DFT results

[revTPSS] Zr2Nb2Ru (R3m) (remark: doubtful: it includes the strain energy of another functional's geometry): E_mix (ref. Zr₄Ru and Nb₄Ru, both R-3m) = 66.29 meV/atom